Computed values

[ωB97M-V//ωB97X-D3(BJ)] ZrF(OH)⁻ formation by gas-phase elimination of atomic F from ZrF2(OH)⁻ (remark: not checked against measurements): 0 K dissociation energy = 6.82 eV
[ωB97M-V//ωB97X-D3(BJ)] TaCl2Br⁻ formation by gas-phase elimination of atomic Cl from TaCl3Br⁻ (remark: not checked against measurements; a ground state's spin is unsure): 0 K dissociation energy = 4.92 eV
[ωB97M-V//ωB97X-D3(BJ)] the gas-phase dissociation MoCl2⁺ → MoCl⁺ + Cl (remark: not checked against measurements): 0 K dissociation energy = 3.24 eV
[ωB97M-V//ωB97X-D3(BJ)] gas-phase dissociation SiMe2Cl⁺ → SiMe2 + Cl⁺ (remark: not checked against measurements): 0 K dissociation energy = 10.11 eV
[ωB97M-V//ωB97X-D3(BJ)] the gas-phase dissociation SnCl3I⁻ → SnCl3⁻ + I (remark: not checked against measurements): 0 K dissociation energy = 0.86 eV
[ωB97M-V//ωB97X-D3(BJ)] gas-phase dissociation EtCHO⁺ → CH3CHCHO + H⁺, parent molecule: propanal (remark: not checked against measurements): 0 K dissociation energy = 7.38 eV
[ωB97M-V//ωB97X-D3(BJ)] dissociation of AlCl(OSiH3)⁻ into Al(OSiH3) and Cl⁻ in the gas phase (remark: not checked against measurements): 0 K dissociation energy = 1.47 eV
[ωB97M-V//ωB97X-D3(BJ)] gas-phase dissociation SnMe2(OMe)2⁻ → SnMe(OMe)2 + CH3⁻ (remark: not checked against measurements): 0 K dissociation energy = 3.02 eV
[ωB97M-V//ωB97X-D3(BJ)] gas-phase dissociation GeMe3Et⁺ → GeMe2Et + CH3⁺ (remark: not checked against measurements): 0 K dissociation energy = 4.67 eV
[ωB97M-V//ωB97X-D3(BJ)] the gas-phase dissociation Al(tBu)3⁻ → Al(tBu)2 + tBu⁻ (remark: not checked against measurements): 0 K dissociation energy = 3.29 eV
[ωB97M-V//ωB97X-D3(BJ)] the gas-phase dissociation S(OH)⁻ → S + OH⁻ (remark: not checked against measurements): 0 K dissociation energy = 3.25 eV
[ωB97M-V//ωB97X-D3(BJ)] gas-phase unimolecular decomposition of the LaOCl cation to LaO + Cl⁺ (remark: not checked against measurements): 0 K dissociation energy = 9.12 eV
[ωB97M-V//ωB97X-D3(BJ)] gas-phase dissociation OSiMe3⁺ (rearranged) → SiMe3 + O⁺, parent molecule: trimethylsiloxyl radical (remark: not checked against measurements; unsure, as CCSD(T) disagrees): 0 K dissociation energy = 12.90 eV
[ωB97M-V//ωB97X-D3(BJ)] gas-phase dissociation TiCp2Me⁻ → TiCp2 + CH3⁻ (remark: not checked against measurements): 0 K dissociation energy = 2.40 eV
[ωB97M-V//ωB97X-D3(BJ)] ReI2⁻ formation by gas-phase elimination of atomic I from ReI3⁻ (remark: not checked against measurements): 0 K dissociation energy = 2.49 eV
[ωB97M-V//ωB97X-D3(BJ)] gas-phase dissociation 4-NCC6H4NH2⁺ → C7H5N2 (SMILES N#Cc1ccc([NH])cc1) + H⁺, parent molecule: 4-aminobenzonitrile (remark: not checked against measurements): 0 K dissociation energy = 9.32 eV
[ωB97M-V//ωB97X-D3(BJ)] unimolecular decomposition of the free CF3CHFCHF2 cation to F + CF3CHFCHF⁺, parent molecule: 1,1,1,2,3,3-hexafluoropropane (remark: not checked against measurements): 0 K dissociation energy = 2.16 eV
[ωB97M-V//ωB97X-D3(BJ)] dissociation of ReF6⁻ into ReF5 and F⁻ in the gas phase (remark: not checked against measurements): 0 K dissociation energy = 4.98 eV
[ωB97M-V//ωB97X-D3(BJ)] dissociation of Nb(O)H⁻ into NbO and H⁻ in the gas phase (remark: not checked against measurements; a ground state's spin is unsure): 0 K dissociation energy = 3.09 eV
[ωB97M-V//ωB97X-D3(BJ)] gas-phase fragmentation of the AsI anion to I⁻ and neutral As (remark: not checked against measurements): 0 K dissociation energy = 0.60 eV
[ωB97M-V//ωB97X-D3(BJ)] unimolecular decomposition of the free WBr3 cation to Br + WBr2⁺ (remark: not checked against measurements; a ground state's spin is unsure): 0 K dissociation energy = 3.56 eV
[ωB97M-V//ωB97X-D3(BJ)] the gas-phase dissociation AlMe2(hfac)⁻ → AlMe2⁻ + hfac, hfac: hexafluoroacetylacetonato (remark: not checked against measurements): 0 K dissociation energy = 7.44 eV
[ωB97M-V//ωB97X-D3(BJ)] gas-phase dissociation NEt⁻ → C2H5⁻ + N, parent molecule: ethylnitrene (remark: not checked against measurements): 0 K dissociation energy = 3.65 eV
[ωB97M-V//ωB97X-D3(BJ)] In-atom loss from In(NCO)⁻ to give NCO⁻ in the gas phase (remark: not checked against measurements): 0 K dissociation energy = 1.26 eV
[ωB97M-V//ωB97X-D3(BJ)] gas-phase dissociation GaH3(SMe2)⁺ (in loosely held pieces) → GaH3 + Me2S⁺ (remark: not checked against measurements; DFT may falsely share the charge between the ion's pieces): 0 K dissociation energy = 0.63 eV
[ωB97M-V//ωB97X-D3(BJ)] the gas-phase dissociation SbFBr⁻ → SbF + Br⁻ (remark: not checked against measurements; a ground state's spin is unsure): 0 K dissociation energy = 1.21 eV
[ωB97M-V//ωB97X-D3(BJ)] cleavage of free FeF(CO)⁺ into FeF and CO with the charge remaining on FeF (remark: not checked against measurements): 0 K dissociation energy = 1.48 eV
[ωB97M-V//ωB97X-D3(BJ)] dissociation of WHF2⁻ into WHF and F⁻ in the gas phase (remark: not checked against measurements; a ground state's spin is unsure): 0 K dissociation energy = 3.75 eV
[ωB97M-V//ωB97X-D3(BJ)] gas-phase unimolecular decomposition of the TaO2Cl cation to TaO2 + Cl⁺ (remark: not checked against measurements): 0 K dissociation energy = 7.15 eV
[ωB97M-V//ωB97X-D3(BJ)] gas-phase dissociation SnH2Et⁺ → SnHEt + H⁺ (remark: not checked against measurements): 0 K dissociation energy = 8.51 eV
[ωB97M-V//ωB97X-D3(BJ)] the gas-phase dissociation [(CuH)2]⁺ (rearranged) → CuH⁺ + CuH (remark: not checked against measurements): 0 K dissociation energy = 2.78 eV
[ωB97M-V//ωB97X-D3(BJ)] gas-phase unimolecular decomposition of the SiCl3 cation to SiCl2 + Cl⁺ (remark: not checked against measurements): 0 K dissociation energy = 7.94 eV